DFT results

| Compound | Case | Theory | Remark | Result |
|---|---|---|---|---|
| Si-Cl acid hydrolysis of SiH2(SiH3)-Cl with H3O⁺ (halogen-etched Si cluster model, aqueous) | 3 additional explicit H₂O, etchant at 1 mol L⁻¹, associative reaction path | ωB97M-V/SMD//B3LYP-D4 | this method missed its lab check; probably too high, as the hydronium must stay beside the bond | Gibbs energy barrier at 25 °C (largest rise from the reactants or any minimum reached first) 66.4 kJ/mol; log10 of the Eyring rate per bond in s⁻¹ (25 °C, 1 mol/L of etchant) 1.2; log10 of the second-order Eyring rate constant per bond in L mol⁻¹ s⁻¹ (25 °C, dilute limit) 1.2 |
| gaseous Ti(NEtMe)4⁺ | doublet, cation of: tetrakis(ethylmethylamido)titanium | ωB97X-D3(BJ) | - | shortest Ti-N distance (center to ligand) 1.851 Å; longest Ti-N distance (center to ligand) 2.124 Å; smallest N-Ti-N angle 104 degrees; largest N-Ti-N angle 113 degrees |
| splitting of Si(OSiH3)2(CH3)–OSiH3 (a cluster mimicking low-k organosilica) at the Si–O bond by OH⁻ under aqueous conditions | 3 additional explicit H₂O, etchant at 1 mol L⁻¹, associative reaction path | LC-ωPBE-D3(BJ)/SMD//B3LYP-D4 | this method missed its lab check; the change with temperature is unreliable | log10 of the Eyring rate per bond in s⁻¹ (80 °C, 1 mol/L of etchant) 1.4 |
| Σ53 (6-41)[11-2] symmetric tilt grain boundary in diamond-cubic Si | - | DFT-PBEsol | from thin grains and few k-points, so it can be tenths of an eV off; may depend on the cell's size | highest occupied level relative to the bulk valence band maximum -0.05 eV; lowest empty level relative to the bulk conduction band minimum 0.16 eV |
| pre-reactive complex for the silylation reaction AlH(CH3)2 + Si2Cl6 → AlH(SiCl3)(CH3) + SiCl3CH3 in the gas phase | 2S+1 = 1 | PBE0-D3(BJ)//ωB97X-D3(BJ) | not checked against measurements | enthalpy at 298 K relative to the separated reactants -33.4 kJ/mol |
| bare Ru(0001) | ordered monolayer of the carboxylic acid C13H26O2 (R-COOH → RCOO* + ½ H2, R = dodecyl), 5.29 molecules per nm², 1 per cell | rev-vdW-DF2 | this kind of calculation missed its lab check; such tilts were far too large | tilt of the tails from the surface normal 4 degrees |
| Sn atom inserted into amorphous Ta50N32O18 | starting positions at the largest voids, after relaxation, mean over sites | DFT-r2SCAN | a learned potential made the glass | Bader charge of Sn (at rest) 0.29 e; Bader volume of Sn (at rest) 22.2 Å³; magnetic moment of Sn (at rest) 0.0 μB; distance from Sn to its nearest atom (at rest) 2.34 Å |
| SiF2I2 adspecies on the Si termination of NbSi2(10-12) | - | rev-vdW-DF2 | this method missed its lab check | adsorption energy (negative if bound) -0.55 eV; formation energy (against HF(g), SiH4(g), HI(g) and H2(g)) -4.31 eV |